Computed values

1. HSnPO3 (Cc), isolated sheet, 1-layer: rev-vdW-DF2 electron affinity 2.27 eV
2. antifluorite Li2S (Fm-3m), (110) surface, 10.1 Å film: r²SCAN electron affinity 1.67 eV